DFT results

Calculations on L21 Ag<sub>2</sub>LaIn with WC yield an E<sub>form</sub> of -0.36 eV atom⁻¹.
With optPBE-vdW, we obtain for Mo<sub>2</sub>Ta<sub>2</sub>CN (space group Pm, #6) an E<sub>form</sub> of -0.47 eV atom⁻¹.
Calculations on Mo4W3Al (space group Pmmm) with MACE-MPA-0 (machine-learned potential) yield an E<sub>form</sub> of -0.04 eV atom⁻¹.
Calculations on Hf2ZrPbSe8 (space group P3m1) with rVV10 yield an E<sub>form</sub> of -0.96 eV atom⁻¹.
Calculations on Ca<sub>3</sub>S<sub>2</sub>Se (space group Immm, #71) with PBEsol yield an E<sub>form</sub> of -2.14 eV atom⁻¹.
Calculations on VPd2Ag (space group P4/mmm) with mBEEF yield an E<sub>form</sub> of -0.22 eV atom⁻¹.
Calculations on Mo<sub>2</sub>WNbTa<sub>2</sub> (space group Cmmm, #65) with PBEsol yield an E<sub>form</sub> of -0.14 eV atom⁻¹.
Calculations on Be2CuGaS4 (space group I-42m) with r2SCAN yield an E<sub>form</sub> of -0.96 eV atom⁻¹.
Calculations on Sc<sub>6</sub>Mg<sub>2</sub>C (space group Fm-3m, #225) with r²SCAN+rVV10 yield an E<sub>form</sub> of -0.26 eV atom⁻¹.
With rVV10, we obtain for PtS<sub>2</sub>O<sub>8</sub> (space group C2/m, #12) an E<sub>form</sub> of -1.01 eV atom⁻¹.
With MACE-MPA-0 (machine-learned potential), we obtain for CdZn<sub>2</sub>BeS<sub>4</sub> (space group P-42m, #111) an E<sub>form</sub> of -0.79 eV atom⁻¹.
Calculations on Ta<sub>2</sub>HfSc<sub>3</sub>P<sub>6</sub> (space group C2/m, #12) with HSE06 yield an E<sub>form</sub> of -1.31 eV atom⁻¹.
With r²SCAN+D3(BJ)-ATM, we obtain for In2SiGeO6 (space group P31m) an E<sub>form</sub> of -1.94 eV atom⁻¹.
With r2SCAN, we obtain for LaSeS (space group Cm) an E<sub>form</sub> of -2.04 eV atom⁻¹.
Calculations on MoMn<sub>5</sub> (space group C2/m, #12) with r2SCAN (remark: doubtful) yield an E<sub>form</sub> of 0.11 eV atom⁻¹.
With LAK, we obtain for Al<sub>2</sub>CuNaSe<sub>4</sub> (space group I-4, #82) (remark: doubtful: it includes the strain energy of another functional's geometry) an E<sub>form</sub> of -0.94 eV atom⁻¹.
With PBEsol+D3, we obtain for Cd5In2S8 (space group I-4m2) (remark: doubtful: it includes the strain energy of another functional's geometry) an E<sub>form</sub> of -0.68 eV atom⁻¹.
With vdW-DF3-opt2, we obtain for Ba2HgAsSb (space group P21/m) (remark: doubtful: it includes the strain energy of another functional's geometry) an E<sub>form</sub> of -0.87 eV atom⁻¹.
Calculations on MgHfGa6 (space group P4/mmm) with AM05 (remark: doubtful: it includes the strain energy of another functional's geometry) yield an E<sub>form</sub> of -0.25 eV atom⁻¹.
Calculations on SnPbYI7 (space group Cm) with r2SCAN yield an E<sub>form</sub> of -1.19 eV atom⁻¹.
With LDA, we obtain for Nb<sub>3</sub>Ta<sub>2</sub>HfC<sub>6</sub> (space group P4mm, #99) (remark: doubtful: it includes the strain energy of another functional's geometry) an E<sub>form</sub> of -0.70 eV atom⁻¹.
With PET-OMat-S (machine-learned potential), we obtain for AlPtRhMg (space group F-43m, #216) an E<sub>form</sub> of -0.90 eV atom⁻¹.
With r²SCAN+SOC, we obtain for Ga5P3Sb2 (space group R3m) an E<sub>form</sub> of -0.32 eV atom⁻¹.
Calculations on Sc<sub>2</sub>Se<sub>2</sub>Te (space group Immm, #71) with r2SCAN yield an E<sub>form</sub> of -1.78 eV atom⁻¹.